Calculated properties

Task: estimate the HSE06 hybrid DFT result for Ba4Sm2Cu2O9 (space group P-4n2) (remark: 4f levels left out).
Answer: calculated smallest direct gap 3.63 eV

Task: estimate the r²SCAN+rVV10 result for Ba2CeCdSe5 (space group Cmc21).
Answer: calculated smallest direct gap 0.79 eV

Task: estimate the HSE06 hybrid DFT result for NaPaTiO5 (space group C2/c).
Answer: calculated smallest direct gap 5.39 eV, calculated E_g^SOC 5.10 eV and calculated lowest direct energy gap with spin–orbit effects 5.10 eV

Task: estimate the HSE06 hybrid DFT result for CsAgRhF6 (space group P312).
Answer: calculated smallest direct gap 1.65 eV